Task: estimate the GGA-PBEsol result for a neutral Cu-on-In antisite in CuInAl4O8 [F-43m] (56-atom cell, from the pure elements).
Answer: defect formation energy 1.37 eV

Task: estimate the PET-OMat-S (machine-learned potential) result for V(Mg)^× (12-fold site) in CaMg8Cu4 [C2/m] (relative to the pure elements, supercell of 26 atoms).
Answer: defect formation energy 0.87 eV

Task: estimate the r²SCAN result for Sc(Pd)^× in Sc2PdAg [Fm-3m] (relative to the pure elements, supercell of 32 atoms).
Answer: defect formation energy 2.52 eV

Q: What does r2SCAN+SOC give for a neutral Sr vacancy (next to 4 Au and 8 Ge) in Sr2AuGe3 [Fmmm] (24-atom cell, from the pure elements) (remark: doubtful: it includes the strain energy of another functional's geometry)?
A: The defect formation energy is 3.39 eV.